- cubic BaO3Ti [Pm-3m, No. 221]: HSE computed direct band gap 3.30 eV; vs experiment: band gap 3.41 eV (thermal gap from high-temperature equilibrium conductivity (above 600 C), conductivity minimum vs PO2)